Simulation summary

[RPBE] silicon impurity at the Σ5 (210)[001] symmetric tilt boundary in fcc iridium, 1.21 solute atoms per nm² (remark: the same calculation in r2SCAN missed its lab check): segregation energy from its most stable site in bulk Ir (negative if bound) (most stable site) = -1.21 eV
[LAK on r2SCAN geometries] amorphous mixed oxide of indium, gallium and zinc in the atomic proportions 1:3:6, In atom (bonded to 6 O at 2.17 to 2.24 Å), defect-free, quenched sample 1 (remark: such values missed their lab check, which had only other elements; a learned potential made the glass): quadrupole coupling C_Q of ¹¹⁵In = 78 MHz
[r2SCAN+rVV10] amorphous hydrogenated silicon carbonitride (a-SiCN:H) containing 39 at.% hydrogen (Si₃₆N₂₂C₂₈H₅₄ model), reaction Si-C + CH3OH → Si-OCH3 + H-C of one molecule with one Si-C bond, at one 1.9 Å bond picked as typical, with the attacked Si bonded to 1 N and 3 C, and the leaving C to 1 H and 3 Si at angles of 104°, 110° and 121° to the bond (remark: this method missed its lab check on reaction energies; the glass is a bond-switching model): reaction energy (from the free gas and the empty glass, negative if favourable) = 1.59 eV
[LAK on r2SCAN geometries] amorphous In-Ga-Zn oxide (In:Ga:Zn = 1:2:1), In atom (neighbours O at 2.05, 2.10, 2.13, 2.16, 2.28 and 2.51 Å; nearest metal Ga at 2.81 Å; 4.12 Å from the defect) at interstitial H (charge 0; as unbonded H; nearest metals Zn at 2.3 Å, Ga at 2.5 Å, Zn at 2.7 Å, Ga at 2.7 Å and In at 2.7 Å) (remark: a learned potential made the glass; the isotropic part lacks core polarization; this form is never the stable one in HSE06): isotropic ¹¹⁵In hyperfine coupling = 135 MHz, principal ¹¹⁵In hyperfine value (smallest in size) = 125 MHz, principal ¹¹⁵In hyperfine value (middle in size) = 126 MHz, principal ¹¹⁵In hyperfine value (largest in size) = 154 MHz
[r2SCAN-D4//ωB97X-D3(BJ)] GeBr⁻ + O dissociation channel of electron attachment to an isolated GeOBr molecule (remark: not checked against measurements): thermochemical threshold energy at 0 K = 2.85 eV
[transition-state theory on optB88-vdW//r2SCAN+rVV10] amorphous Al2O3 with 7.2 OH per nm², reaction C3H9OSi* + H* → C3H10OSi at a full inhibitor layer of (dimethylamino)trimethylsilane (bound by SiMe3(NMe2) + H* → SiC3H9* + C2H7N; 2.7 per nm²), 1.11 nm² cell (remark: r2SCAN+rVV10 missed its lab check on layers' densities and losses; one patch of a glass that a learned potential made; the slab has a lower form): Arrhenius activation energy of the forward reaction (250 °C) = 0.42 eV, log10 of the rate constant of the forward reaction in s⁻¹ (250 °C) = 8.8, log10 of the reverse rate constant in s⁻¹ (250 °C) = 12.9, Arrhenius activation energy of desorption of the gaseous product (250 °C) = 1.32 eV, log10 of the rate constant of desorption of the gaseous product in s⁻¹ (250 °C) = 6.4
[HSE06-D3(BJ) on r2SCAN+rVV10 geometries] one N₂ molecule on free-standing graphene with a single-ring six-atom vacancy cluster edged by 6 C-H groups (one H per rim carbon) (remark: r2SCAN+rVV10 missed its lab check on the few such cases measured; partly strain, at r2SCAN+rVV10's lattice constant): energy relative to the free gas (at the transition state for passing through) = 1.98 eV, barrier to pass through the sheet from its physisorption well = 2.12 eV
[DD-r2SCAN] monoclinic IGZO (InGaZnO₄) (P2/m, no. 10), V_Ga defect, with its cations ordered, net spin 0 μB at charge -1 and 1 μB at charge -2, in a metastable form at charge -1 (remark: one charge is never the lowest (negative U); the same atoms are lower as another defect; a lower electronic state was found; such values missed their lab check): relaxation energy (charge -1, from the geometry of charge -2) = 0.78 eV, Huang Rhys factor (charge -1, from the geometry of charge -2) = 25, effective phonon energy (charge -1, along the -1/-2 configuration coordinate) = 24 meV, relaxation energy (charge -2, from the geometry of charge -1) = 0.86 eV, Huang Rhys factor (charge -2, from the geometry of charge -1) = 25, effective phonon energy (charge -2, along the -1/-2 configuration coordinate) = 28 meV